formula, system, method, remark, "ΔE_B(B 1s) relative to the perfect crystal (initial state, mean of 2 atoms 1.9 Å from the defect centre) [eV]", "ΔE_B(B 1s) relative to the perfect crystal (initial state, mean of 2 atoms 2.7 Å from the defect centre) [eV]", "ΔE_B(B 1s) relative to the perfect crystal (initial state, mean of 2 atoms 3.3 Å from the defect centre) [eV]", "initial-state ΔE_B(B 1s), defective minus perfect crystal, for a single atom 3.6 Å from the defect centre (lower signed value of 2 site types there) [eV]", "B 1s BE(defective) − BE(pristine), initial state only, single atom, higher-valued of 2 kinds of site at 3.6 Å from the defect centre [eV]"
h-boron nitride, "O-Si pair (ON–SiB), using measured cell parameters, net charge 0", r2SCAN meta-GGA, "such values missed their lab check, which had only other elements", 1.33, -0.02, -0.17, 0.03, 0.40